Calculated properties

compound, system, functional, remark, defect charge transition energy (0/-1) above the valence band edge of orthorhombic Hf0.5Zr0.5O2 [eV]
V_O–H pair near the orthorhombic Hf0.5Zr0.5O2(100)/amorphous SiO2 heterointerface, at a depth of 5.7 Å in amorphous SiO2 from interface 1, r2SCAN, one site in one model; one charge is only metastable; the same calculation in HSE06 missed its lab check, 4.46